* intermetallic TiTaNi6 in #139, no spin: DFT (r2SCAN) formation energy from the elements -0.39 eV atom⁻¹
* BaSb2Te4 in #12, (101) surface plane: r²SCAN+rVV10 surface energy per unit area 0.31 J m-2
* AgCuZnSiTe4 in #7, H_i defect: the study of a defect (r²SCAN, against HSE06's band edges) defect formation energy (DFE) with E_F at the center of the band gap, under defect-favoring growth conditions 1.40 eV
* MgCdSiS4 in #82: r²SCAN+rVV10 V/N 22.2 Å3/atom
* Bi2B3Br3 in #1, (100) surface plane: r²SCAN+rVV10 (remark: perhaps lowered by a distortion) surface energy per unit area 0.19 J m-2
* Mg3Pt3Ru4Ir2O24 in #71: DFT (r2SCAN) magnetic moment 0.00 μB/atom
* CsTa25Te6Se4 in P4: r²SCAN+rVV10 Wulff-averaged surface energy 0.42 J m-2, area fraction of the dominant facet family in the Wulff shape 79 %, particle flatness (Wulff model) 7.37, elongation of the equilibrium crystal shape 1, particle sphericity from the Wulff construction 0.51, formation energy at a particle size of 5 nm -0.176 eV atom⁻¹
* Ag4Au9 in Fm-3m: DFT (r2SCAN) formation energy from the elements -0.04 eV atom⁻¹
* Ba2BiScO6 (barium bismuth scandium oxide) in #225: DFT (r2SCAN) ρ_calc 7.04 g/cc, cohesive energy of the solid 5.42 eV atom⁻¹
* W3Se5S in #36: HSE06+D3 magnetic moment 0.00 μB/atom
* K2BiSbTe4 in #166: r²SCAN+rVV10 magnetic moment 0.00 μB/atom
* V5Si6As4 in #35: DFT (r2SCAN) magnetic moment 0.00 μB/atom